Simulation summary

Task: estimate the r2SCAN meta-GGA result for the H-doped Σ17(530)[001] symmetric tilt grain boundary in bcc Mo (areal solute density 1.15 atoms/nm²) (remark: this method missed its lab check).
Answer: E_seg at the most stable site (reference: most stable site in bulk Mo, negative = bound) -0.81 eV